Computed values

Q: What does r2SCAN give for CaNi3Ge2 in P6_3/mmc, hexagonal?
A: The worst-axis resistivity scaling figure of merit ρ0 × λ is 61.9 ×10⁻¹⁶ Ω m².